Task: estimate the DFT (LDA) result for thorium monosulfide in Fm-3m.
Answer: electronic density of states near the Fermi level (within about 0.2 eV) 0.648 states/eV per atom

Task: estimate the PBE+D3 result for In3GaSe4 in P3m1 (under -2% of biaxial strain in the (0001) plane).
Answer: theoretical largest Eg near the Fermi energy 0.686 eV and theoretical HOMO-LUMO gap 0.686 eV

Q: What does GFN1-xTB (tight binding) give for InGa2P3 in Cmc21?
A: The mixing energy relative to GaP and InP in the P63mc structure is -132.7 meV atom⁻¹.

Q: What does DFT-PBEsol give for Bi substituting for Ti in Ba2ZrTiO6 in Fm-3m (1 in 4)?
A: The unit-cell edge length a is 8.274 angstrom, the mean dopant-site bond length (CN = 6) is 2.151 angstrom and the ΔV/V (per-atom volumes) is 4.012 %.

Q: What does HSE06@PBE give for the (11-20) surface of Cs2SnF6 in P-3m1 (9.4 Å film)?
A: The conduction band minimum below the vacuum level is 2.4 eV.

Q: What does rev-vdW-DF2 give for a sheet of CdCl2-type NiI2 in R-3m (3 layers) (remark: not the ground state)?
A: The maximum site-projected spin moment is 1.202 μB.

Task: estimate the PET-OMat-S (machine-learned potential) result for a neutral Hg interstitial in Hg5In2Te8 in I-4m2 (30-atom host supercell, chemical potentials taken from the elemental phases).
Answer: E_f 1.2 eV

Q: What does DFT-PBEsol give for a (010)-oriented magnesium orthostannate surface in Pbam (thickness t = 14.7 Å)?
A: The conduction band minimum below the vacuum level is 3.7 eV.

Task: estimate the vdW-DF-cx result for La2OSeS in Pmn21 (remark: doubtful: it includes the strain energy of another functional's geometry).
Answer: mixing energy relative to La2OS2 and La2OSe2 in the Pnma structure -5.044 meV atom⁻¹

Task: estimate the DFT (r2SCAN) result for a (111)-oriented bcc potassium surface (thickness t = 16.6 Å).
Answer: theoretical band gap 0.0 eV
In the lab, bulk K (bcc, Im-3m) shows a band gap of 0 eV (a metal, no gap).

Task: estimate the PBE+D3(BJ) result for Au3Cu2BiIn2Sn in P3m1.
Answer: atomic volume 22 Å3/atom

Q: What does LAK give for GeSi2N4 in Cc?
A: The theoretical largest Eg near the Fermi energy is 4.475 eV and the theoretical HOMO-LUMO gap is 4.475 eV.

Q: What does MACE-MPA-0 (machine-learned potential) give for a neutral Nb vacancy in K2TaNbO6 in Fm-3m (40-atom cell, from the pure elements)?
A: The E_f is 16.2 eV.

Task: estimate the DFT (r2SCAN) result for Sn substituting for Ge in SiGe in Iba2 (1/16 substitution).
Answer: electronic density of states near the Fermi level (within about 0.4 eV) 0.114 states/eV per atom

Task: estimate the rev-vdW-DF2 result for N substituting for C (site 1 of 2) in graphite (C) in P63/mmc (1 in 36).
Answer: unit-cell edge length a 2.461 angstrom, lattice parameter c 6.591 angstrom, mean dopant-site bond length (CN = 3) 1.412 angstrom and ΔV/V (per-atom volumes) -0.254 %

Task: estimate the DFT (LDA) result for a nanosheet of SnGeSSe in P2_1/m (2-layer slab) (remark: doubtful: the k-points may have missed a band edge, or a crossing of bands).
Answer: theoretical band gap 0.8 eV

Q: What does PW91 give for In4GaSb5 in Imm2 (remark: doubtful: it includes the strain energy of another functional's geometry)?
A: The heat of formation is -0.1 eV per atom.

Task: estimate the PBE+D3 result for neutral Al on the As site (next to 1 Al and 3 In) in InAlAs2 in R3m (periodic cell with 32 atoms).
Answer: theoretical HOMO-LUMO gap 0.000 eV

Q: What does DFT (r2SCAN) give for Ta substituting for Ti in BaSrTi2O6 in Amm2 (1 in 6)?
A: The unit-cell edge length a is 7.954 angstrom, the b-axis length is 5.625 angstrom, the lattice parameter c is 5.624 angstrom, the mean dopant-site bond length (CN = 6) is 1.989 angstrom and the ΔV/V (per-atom volumes) is 1.011 %.

Task: estimate the PET-OMAD-S+D3(BJ) (machine-learned potential) result for a nanosheet of GeAsSe in Pnna (3-layer slab).
Answer: cleavage energy Ecl 0.6 J/m^2

Q: What does PET-OMat-S (machine-learned potential) give for a neutral Te monovacancy in KLiTe in P4/nmm (in-plane strain: +1.5% biaxial, plane: (001), cell size: 24 atoms, μi = μi(pure element))?
A: The E_f is 4.0 eV.

Task: estimate the DFT-PBEsol result for the (110) surface of Cs2Te in Pnma (9.7 Å film).
Answer: mean nearest-neighbour (NN) spacing 3.670 angstrom, extent of the slab's atomic coordinates along the surface normal 8.856 angstrom and shortest nearest-neighbor distance 3.580 angstrom

Q: What does DFT-PBEsol give for a neutral Sb monovacancy in K2SbNbO6 in Pmm2 (periodic cell with 40 atoms) (remark: doubtful)?
A: The M_tot per cell is 5 μB.

Q: What does vdW-DF-C09 give for Li4AlTaO6 in Amm2 (remark: doubtful: it includes the strain energy of another functional's geometry)?
A: The heat of formation is -2.6 eV per atom.

Q: What does DFT-PBE give for a neutral Pb monovacancy in altaite (lead telluride) (32-site supercell, μ_Te at the Te-rich limit)?
A: The E_f is 1.3 eV.

Q: What does vdW-DF-C09 give for a (110)-oriented potassium hydride surface in Fm-3m (thickness t = 15.9 Å)?
A: The ionisation energy is 3.1 eV.

Task: estimate the DFT (LDA) result for a (100)-oriented RhCo surface in Pmmn (thickness t = 5.2 Å).
Answer: work function Φ 5.0 eV

Task: estimate the PBE+D3(BJ) result for SnMoSe2S2 in Pm.
Answer: ρ_calc 5.679 g/cm3, mean nearest-neighbour (NN) spacing 2.528 angstrom, unit-cell edge length a 6.143 angstrom, b-axis length 3.507 angstrom, lattice parameter c 11.98 angstrom and angle β between the conventional lattice vectors a and c 98.34 °

Task: estimate the DFT-PBEsol result for a (11-20)-oriented Li2NbBiO6 surface in R-3 (thickness t = 5.2 Å).
Answer: conduction band minimum below the vacuum level 5.6 eV

Task: estimate the DFT-PBEsol result for wurtzite CdSe in P63mc.
Answer: unit-cell edge length a 4.302 angstrom, lattice parameter c 7.021 angstrom, ρ_calc 5.648 g/cm3, mean nearest-neighbour (NN) spacing 2.633 angstrom and average distance from Se to its 4 nearest neighbors 2.634 angstrom
In experiments on CdSe (P63mc), a = 4.299, c = 7.01 Å (hexagonal) and the density is 5.6 g/cm³ (cadmoselite (β)).

Task: estimate the MACE-MPA-0+D3(BJ) (machine-learned potential) result for MgSc3In3HfO12 in C2.
Answer: heat of formation -2.7 eV per atom

Q: What does DFT-PBEsol give for a (001)-oriented ZrOSe surface in P2_13 (thickness t = 5.8 Å)?
A: The surface formation energy is 1.1 J/m^2.